Computed values

Compound; Space group; Functional; ⟨q_Bader⟩(Nb) [e]; ⟨q_Bader⟩(Mn) [e]; ⟨q_Bader⟩(Al) [e]; ⟨q_Bader⟩(C) [e]
Nb2Mn4Al3C3; C2/c, #15; DFT (r2SCAN); 1.31; 0.15; 0.45; -1.53